DFT results

Compound; Symmetry; Case; Theory; Band gap of the bands used, in HSE06 [eV]
KTl3Te2SeS; P2_1; temperature: 300, bands: hse06, carriers: electrons, doping: 19; r2SCAN's bands fitted to HSE06's (without spin-orbit coupling); 1.26
As2Te3; Pnn2; temperature: 300, bands: hse06, carriers: holes, doping: 19; r2SCAN's bands fitted to HSE06's (without spin-orbit coupling); 1.04